Computed values

* W2FeB2 in P4/mbm, Cu substituting for Fe, 1 in 6: r²SCAN+rVV10 ΔE_sub 0.98 eV
* In2Ga5P6As in P1, no. 1, Sn(In) center (next to 2 As and 2 P), substitution level 1/4: HSE calculated maximum gap around the Fermi energy 1.607 eV, calculated HOMO-LUMO energy gap ΔE_HL 0.000 eV
* MoSi2O6(001) surface in C2/c, no. 15, 9.7 Å thick film: SCAN+rVV10 conduction band minimum below the vacuum level 6.67 eV
* Mg2TaPd9 in P4/mmm, neutral Pd vacancy (site 2 of 4), 24-atom cell: r²SCAN density of states N(E) averaged over approximately E_F ± 0.4 eV 0.571 states/eV per atom
* BaAg4As2 in P4_2/mnm, no. 136, Se(As) center, substitution level 1/8: HSE ΔE_sub -0.81 eV
* CoMg8 in P-62m, no. 189: r²SCAN heat of formation 0.11 eV atom⁻¹
* VAl12 in Im-3, no. 204, neutral v(Al) center, 52-atom simulation cell: r²SCAN (remark: doubtful) total magnetization of the cell 6.436 μ_B
* Sc2HfB6(10-10) surface in P6/mmm, no. 191, 18.8 Å thick film: r²SCAN density of states N(E) averaged over approximately E_F ± 0.2 eV 0.269 states/eV per atom
* Mg3Y3PtPd2(10-10) surface in P-62m, no. 189, 12.6 Å thick film: PET-OMat-S (machine-learned potential) E_surf 1.00 J/m²
* Cu2Sb-type MnAlGe in P4/nmm: DFT-LDA density of states N(E) averaged over approximately E_F ± 0.4 eV 0.463 states/eV per atom, spin polarisation of the electronic states near the Fermi level 3.62 %, maximum spin magnetic moment on a single atom 2.418 μ_B; vs experiment: ordered moment = 1.7 μB (Cu2Sb type, for Mn, M(I) site)
* CaRhGe2 in C2/m, no. 12, Ru(Rh) center, substitution level 1/8: r²SCAN+D3(BJ)-ATM+SOC (remark: doubtful: it includes the strain energy of another functional's geometry) ΔE_sub 0.98 eV
* Sr2Pd3AgBi4 in P-4m2, neutral Pd-on-Bi antisite (site 3 of 3), 30-atom cell: GGA-PBEsol density of states N(E) averaged over approximately E_F ± 0.4 eV 0.503 states/eV per atom